{"formula": "Ca2Zn3Ge", "sg": "Pmc21", "xc": "r²SCAN", "permittivity at 633 nm (ε1)": 1.7, "permittivity at 633 nm (ε2)": 25}
{"formula": "NbSe2", "sg": "R-3m", "xc": "r2SCAN+rVV10", "permittivity at 633 nm (ε1)": 0.92, "permittivity at 633 nm (ε2)": 4.0}
{"formula": "Y3Mg3Pd2Ga", "sg": "P-62m", "xc": "r²SCAN", "permittivity at 633 nm (ε1)": -6.0, "permittivity at 633 nm (ε2)": 21}
{"formula": "Zr6Ge2Si", "sg": "P-62m", "xc": "r²SCAN", "permittivity at 633 nm (ε1)": -4.0, "permittivity at 633 nm (ε2)": 23}